Simulation summary

| Compound | Functional | Remark | Thermochemical onset at 0 K [eV] |
|---|---|---|---|
| reaction WS2(g) + e⁻ → WS⁺(g) + S(g) + 2e⁻ | ωB97M-V//ωB97X-D3(BJ) | not checked against measurements; a ground state's spin is unsure | 12.63 |